First-principles data

* diamond cubic silicon, Te–Se defect pair (Te(Si)–Se(Si)), total spin moment of 0 μB in the +2 charge state and 1 μB in the +1 charge state: r²SCAN mass-weighted atomic displacement between the relaxed +2 and +1 charge states 0.94 amu^½ Å, largest atom displacement on changing charge state, +2/+1 0.09 Å
* 4H-silicon carbide, complex of a vacancy on the C sublattice and a substitutional vanadium impurity at the Si site, on h-site C and h-site Si, spin moment 1 μB for charge +2 and 2 μB for charge +1, metastable state at charge +2: DD-r2SCAN mass-weighted atomic displacement between the relaxed +2 and +1 charge states 1.00 amu^½ Å, largest atom displacement on changing charge state, +2/+1 0.10 Å